Computed values

With RPBE//r²SCAN+rVV10, we obtain for the etch step (*O)2Si(OH)2 + HF(g) → (*O)2SiF(OH) + H2O(g) (HF replacing OH, with a neighbouring group of the surface as the proton's relay) on OH-covered SiO2 (0001) surface (α-quartz model) with 9.7 silanediol-type hydroxyls per nm², counted as OH (simulation cell with a 1.44 nm² cross-section parallel to the surface) (remark: r2SCAN+rVV10 missed its lab check on barriers; a lower path may exist) an energy barrier from the adsorbed state of 1.45 eV, an apparent activation barrier relative to the separated reactants of 1.16 eV and a reverse barrier from the adsorbed products of 1.31 eV. With HSE06-D3(BJ)//r²SCAN+rVV10, we obtain for the etch step (*Si)GeHCl2 → *SiCl + GeHCl(g) (GeHCl leaving) on H-terminated Si(111) with one H per top-layer Si atom (simulation cell with a 1.15 nm² cross-section parallel to the surface) (remark: r2SCAN+rVV10 missed its lab check on barriers) an activation energy barrier of 1.40 eV, an E_TS − E_intermediate for the reverse step of 0.59 eV and an overall barrier height with desorption, max(E_j − E_i) for state j after state i of 1.58 eV.